First-principles data

Formula, Case, Theory, Remark, "⟨ICOHP⟩ of S–Ge bonds, added S bound to 2 Ge [eV]", "Mean BO(S–Ge) by ICOBI, added S bonded to 2 Ge"
"originally adsorbate-free Ge(100) with buckled dimer rows in p(2×2) order, with 9.4 S nm⁻² added by adsorption", 1.28 nm² cell, r2SCAN+rVV10, "a rebuilt layer, which a real surface needn't reach; from a provisional projection", -5.94, 0.92